Simulation summary

Within DFT-r2SCAN, Sc2Pt9In (space group P4/mmm, tetragonal) is found to have a density of states at the Fermi level with spin-orbit coupling of 0.72 per eV per atom.
Within r²SCAN+rVV10, BaAgInTe3 (space group P2_1/m, monoclinic) is found to have a b-axis hole mass mh,b of 0.25 mₑ, a hole effective mass mh* at 4° from the (001) normal of 1.5 mₑ and a valence-band hole effective mass at an angle of 4° to a of 7.6 mₑ.
Within DFT-r2SCAN, Ta4Mn3Ru (space group Pmmm, orthorhombic) is found to have a ρλ along the worst axis of 25.0 ×10⁻¹⁶ Ω m².
Within DFT-r2SCAN, Mg2Ag3 (space group I4/mmm, tetragonal) is found to have an average Bader volume per Mg atom of 6.2 Å³ and an average Bader volume per Ag atom of 25.5 Å³.
Within DFT-r2SCAN, YSc3 (space group P-6m2, hexagonal) is found to have an ε2 at 0.5 eV excluding the intraband (Drude) term of 34, an ε2 at 0.75 eV excluding the intraband (Drude) term of 31, an ε2 at 1 eV excluding the intraband (Drude) term of 26, an ε2 at 1.25 eV excluding the intraband (Drude) term of 25, an ε2 at 1.5 eV excluding the intraband (Drude) term of 22 and an ε2 at 2 eV excluding the intraband (Drude) term of 20.
Within r²SCAN+rVV10, Ba2CuO2I (space group P2_1/m, monoclinic) is found to have a C44 of 7.8 GPa, a C55 of 11.3 GPa, a C66 of 18.8 GPa, a C15 of 3.0 GPa, a C25 of 4.8 GPa and a C35 of 1.4 GPa.
La5IrAg2 (space group Pbam, orthorhombic) was studied in DFT-r2SCAN, where its formation energy from the elements equals -0.39 eV/atom.
BaSrZn2Si2 (space group P-3m1) was studied in DFT-r2SCAN, where its abs. cross section per particle volume (small sphere in water, 400–700 nm) equals 15 μm²/μm³ and its abs. cross section per particle volume (small sphere in water, 700–1350 nm) equals 4.0 μm²/μm³.
Within r²SCAN+U, Li2PuMo2O10 (space group P-1, triclinic) is found to have an electron occupation of the 6d subshell per plutonium atom of 1.5, an occupied Pu 6d band centre relative to the VBM of -3.35 eV, an electron occupation of the 5f subshell per plutonium atom of 4.8, an occupied Pu 5f band centre relative to the VBM of -1.63 eV, an electron occupation of the 4d subshell per molybdenum atom of 3.4 and an occupied Mo 4d band centre relative to the VBM of -3.47 eV.
Within DFT-r2SCAN, Zr3RhAu2Al3 (space group P-62m) is found to have an electron occupation of the 4d subshell per zirconium atom of 3.0, a centre of gravity of the occupied Zr 4d states with respect to the Fermi energy of -2.11 eV, an electron occupation of the 4d subshell per rhodium atom of 8.4, a centre of gravity of the occupied Rh 4d states with respect to the Fermi energy of -3.06 eV, an electron occupation of the 5d subshell per gold atom of 9.4 and a centre of gravity of the occupied Au 5d states with respect to the Fermi energy of -5.63 eV.
HfNF (space group P2_1/c, monoclinic) was studied in DFT-r2SCAN, where its energy separation between the two highest valence bands equals 0.00 eV.
Hf3CN2 (space group P-3m1, trigonal) was studied in DFT-r2SCAN, where its N(EF) equals 0.26 per eV per atom.
Within DFT-r2SCAN, CsNa2Ge17 (space group Fd-3m, cubic) is found to have a plasma frequency ωp of 2.46 eV, a Fermi velocity vF (rms) of 4.59 ×10⁵ m/s and an interconnect figure of merit ρλ of 39.8 ×10⁻¹⁶ Ω m².
Rb2Ag4S3 (space group C2/m, monoclinic) was studied in r²SCAN shifted to the HSE06 gap, where its index of refraction for b-polarized light (589 nm) equals 2.58, its refractive index (589 nm, nearly ⊥ bc plane) equals 2.61 and its principal index of refraction at λ = 589 nm with vibration direction 3° from c equals 2.78.
La4Mg3Ge (space group P4/mmm, tetragonal) was studied in DFT-r2SCAN, where its formation energy from the elements equals -0.31 eV/atom.
Within DFT-r2SCAN, Fe2Rh3 (space group C2/m, monoclinic) is found to have a ρλ along the worst axis of 25.1 ×10⁻¹⁶ Ω m².